First-principles data

BInP2 in R3m, -1.2% (0001) biaxial strain; PBE; (0001) out-of-plane strain 0.538 %
Zr4Al2CN in P-3m1, +2.4% biaxial strain in the (0001) plane; PBEsol; (0001) out-of-plane strain -1.632 %
ordered TiSe1.5Te0.5 in P3m1, +0.5% (0001) biaxial strain; PBE+D3(BJ); (0001) out-of-plane strain -0.417 %
SnReS3Se in P3m1, +1.5% biaxial strain in the (0001) plane; PBE+D3(BJ); (0001) out-of-plane strain -1.000 %
C2Si in P3m1, -2.4% (0001) biaxial strain; PBE; (0001) out-of-plane strain 0.508 %
Ga5InN6 in P3m1, +0.5% (0001) biaxial strain; r2SCAN; (0001) out-of-plane strain -0.248 %
Co6Ge6Mg in P6/mmm, +3% (0001) biaxial strain; PBEsol; (0001) out-of-plane strain -1.220 %
Au2AgSn in P-6m2, +1% biaxial strain in the (0001) plane; LDA; (0001) out-of-plane strain -1.689 %
Ba2H3NO6 in P-62m, +2.4% biaxial strain in the (0001) plane; PBEsol; (0001) out-of-plane strain -1.438 %
delafossite AlCuO2 in R-3m, +1.6% (0001) biaxial strain; PBEsol; (0001) out-of-plane strain -0.523 %
O2Ti in P3221, +0.8% (0001) biaxial strain; PBEsol; (0001) out-of-plane strain -1.061 %
Cu2NiTi3S8 in R-3m, -1.6% biaxial strain in the (0001) plane; PBE; (0001) out-of-plane strain 1.342 %
ordered Mg0.625Zn0.375O in R3m, -2.25% (0001) biaxial strain; PBEsol; (0001) out-of-plane strain 1.232 %
NbS3TeW in P3m1, +0.8% (0001) biaxial strain; PBE+D3(BJ); (0001) out-of-plane strain -0.663 %
Cd2MgSeTe2 in P3m1, -1% biaxial strain in the (0001) plane; PBE; (0001) out-of-plane strain 0.798 %
GeSb2Se2Te2 in R-3m, +1.5% (0001) biaxial strain; r2SCAN; (0001) out-of-plane strain -1.515 %
ordered Ge0.6Si0.4 in R-3m, -1.2% (0001) biaxial strain; PBEsol; (0001) out-of-plane strain 0.491 %
LaAl3C3 in P63/mmc, +1.2% biaxial strain in the (0001) plane; PBEsol; (0001) out-of-plane strain -0.525 %
FeNiTi2O6 in R3, +2% biaxial strain in the (0001) plane; PBE; (0001) out-of-plane strain -1.859 %
CO6SiSr2 in R32, +2% (0001) biaxial strain; PBE; (0001) out-of-plane strain -2.607 %
InO3Sc in R3c, +2.4% (0001) biaxial strain; PBEsol; (0001) out-of-plane strain -2.383 %
AsGa2N in P3m1, +2.4% (0001) biaxial strain; PBEsol; (0001) out-of-plane strain -1.144 %
AlInO3 in P63/mmc, +2% (0001) biaxial strain; PBEsol; (0001) out-of-plane strain -1.773 %
GaN3Sc2 in P-3m1, -0.5% (0001) biaxial strain; PBEsol; (0001) out-of-plane strain 0.246 %